Computed values

Formula  Symmetry  System  Functional  Remark  Result
gaseous NbCl4(NHMe)  -  name: tetrachloro(methylamido)niobium  ωB97M-V without VV10//ωB97X-D3(BJ)  -  permanent dipole moment 3.31 D
gas-phase dissociation Si(NMe2)2(NEtMe) → Si(NMe2)2 + NEtMe  -  -  ωB97M-V//ωB97X-D3(BJ)  not checked against measurements  0 K bond dissociation energy 1.86 eV
a-Ta<sub>2</sub>O<sub>5</sub> with a surface OH coverage of 4.7 per nm²  -  reaction [C5H13O2Si]* + Ru(tmm)(CO)3 → [C5H13O2Si]Ru(tmm)(CO)2* + CO (Ru(tmm)(CO)3 = tricarbonyl(trimethylenemethane)ruthenium) at a full inhibitor layer of trimethoxy(propyl)silane (bound by Si(nPr)(OMe)3 + H* → SiC5H13O2* + CH4O; 1.6 per nm²), less one molecule per cell,, 1.27 nm² surface unit cell, gas-phase pressure of 10 Pa  transition-state theory on HSE06-D3(BJ)//r2SCAN+rVV10  not checked against measurements; an unconfirmed saddle; one patch of a glass that a learned potential made; the slab has a lower form; with estimated vibrations  log k (base 10, k in s⁻¹) for the surface reaction from the adsorbed state at 250 °C -7.1
monoclinic HfO<sub>2</sub>  P2<sub>1</sub>/c  carbon on the oxygen site adjacent to fluorine on the oxygen site (C<sub>O</sub>–F<sub>O</sub>), charge +2, at a 3-fold site of O, C1 symmetry, local vibrational mode: the only one, mainly a stretch of O-C  RPBE at r2SCAN's lattice  its lab check passed, but had no case like this  harmonic wavenumber 899 cm^-1
tetragonal PbTiO3  P4mm  Fe on Ti's site  r2SCAN  -  d<sub>min</sub>(Fe–O), q = +1 1.68 Å; Fe dopant offset from the lattice site at q = +1 0.15 Å; d<sub>min</sub>(Fe–O), q = -2 1.87 Å; Fe dopant offset from the lattice site at q = -2 0.15 Å
Ga<sub>2</sub>O<sub>3</sub> in the amorphous state  -  Ga atom (neighbours O at 1.82, 1.88, 1.89 and 1.92 Å; nearest metal Ga at 3.15 Å; 4.19 Å from the defect) at an O vacancy (charge +1; the missing O was bonded to 3 Ga; nearest metals Ga at 1.8 Å, Ga at 1.8 Å, Ga at 2.8 Å, Ga at 3.1 Å and Ga at 3.6 Å)  HSE06 on r2SCAN geometries  a learned potential made the glass; this form is never the stable one in HSE06  spin-up minus spin-down s-electron count in the atomic PAW sphere 0.003 electrons; p-projected spin density integrated over the atomic PAW sphere 0.004 electrons; l = 2 spin population in the atom's PAW augmentation sphere 0.001 electrons
hcp Ru  P63/mmc  -  PBEsol + Boltzmann transport  -  electron-phonon resistivity at 295 K along [100] 6.50 uOhm cm; electron-phonon resistivity at 295 K along [001] 5.01 uOhm cm; orientationally averaged phonon-limited resistivity at 295 K 5.92 uOhm cm
free-standing (-101) slab of monoclinic (P21/c) Hf<sub>0.5</sub>Zr<sub>0.5</sub>O<sub>2</sub> with 8 cation layers  -  Hf/Zr in alternate layers, double-sided adsorption, 1 H<sub>2</sub>O per side, cell area 35 Å²  r2SCAN+rVV10  this method missed its lab check  surface energy γ (mean of both faces, relative to the crystal and free H2O at 0 K) 0.91 J/m²; binding energy per adsorbed H<sub>2</sub>O relative to the pristine film (negative for favorable binding) -1.791 eV
the gas-phase dissociation TaCl5(C2H4)⁺ (rearranged) → TaCl5⁺ + C2H4  -  -  ωB97M-V//ωB97X-D3(BJ)  not checked against measurements  energy of dissociation at 0 K 1.25 eV
the reaction CHOH* → CH* + OH* on Si-terminated TaSi2(10-12)  -  -  optB88-vdW//rev-vdW-DF2  the same calculation in rev-vdW-DF2 missed its lab check; the surface itself rearranges  activation energy (E<sub>a</sub>) relative to the adsorbed reactant state 0.45 eV
RhSi  Pnma  vacant silicon site (Va<sub>Si</sub>)  RPBE + defect scattering theory  not checked against measurements; only the initial slope, as a whole at.% may add far less  direction-averaged residual resistivity per atomic percent in the dilute limit 302 μΩ cm per at.%
a 2-atom Ir cluster on bare TiC(100)  -  -  r2SCAN+rVV10  this method missed its lab check; reactions weren't searched for, so a lower one may exist  ΔE (surface-bond-breaking vs lowest-energy intact configuration) 0.13 eV
Au  Fm-3m  unsupported (110) film with a thickness of 3.06 nm, made, 21 ML thick  PBEsol + non-self-consistent spin-orbit coupling on rescaled r2SCAN geometries  -  density of states at the Fermi level 0.330 states/(eV atom)
gaseous MoCl2(OMe)  -  name: dichloro(methoxo)molybdenum  ωB97M-V//ωB97X-D3(BJ)  -  cation relaxation energy (E<sub>relaxed</sub> − E<sub>neutral</sub> geometry) -0.73 eV; ΔE<sub>relax</sub> (anion, neutral geometry → anion geometry) -0.57 eV
dipolar dissociation (DD) channel e⁻ + CH<sub>2</sub>FCHF<sub>2</sub> → F⁻ + [CH<sub>2</sub>FCHF]⁺ + e⁻ (gas phase)  -  parent molecule: 1,1,2-trifluoroethane  CCSD(T)//ωB97X-D3(BJ)  not checked against measurements  thermodynamic threshold energy at 0 K 10.25 eV
C<sub>2</sub>H<sub>2</sub>_ads → CHC_ads + H_ads on aluminum-terminated Al<sub>3</sub>Ta(110)  -  -  harmonic transition-state theory on RPBE//rev-vdW-DF2  -  log10 of the forward rate coefficient in s⁻¹ at 200 °C 1.1; log10 of the forward rate coefficient in s⁻¹ at 300 °C 3.3; log10 of the forward rate coefficient in s⁻¹ at 400 °C 4.8; log10 of the reverse rate coefficient in s⁻¹ per surface site at 300 °C, for unit coverages of the reacting species 7.3; log10 of the reaction probability per gas-surface collision at 300 °C -3.9